Calculated properties

## Ir(111) surface with a 1/4 ML (2×2) oxygen overlayer in fcc hollow sites, surface Ir atom (bonded to 9 Ir, and to O of the adsorbate; 1.2 Å below the adsorbate-free surface's top heavy atom) beside reacted H2O2 (split into 2 × OH (on Ir)), θ = 0.98 nm⁻²
RPBE ΔSCF on r2SCAN+rVV10 geometries results
remark: other products may be lower
BE(Ir 4f7/2) relative to the Fermi edge with single-line experimental calibration: 60.67 eV
XPS chemical shift of Ir 4f7/2 from the substrate component: -0.14 eV